Calculated properties

NbV2CrN4 (space group Cmmm)
functional: PET-OMat-S (machine-learned potential)
energy of formation: -0.8 eV/atom

MgIn2S4 (space group P63mc), +1% uniaxial strain along [1-100]
functional: rev-vdW-DF2
energy relative to the unstrained cell: 0.368 meV/atom
uniaxial stress, positive in tension: 0.518 GPa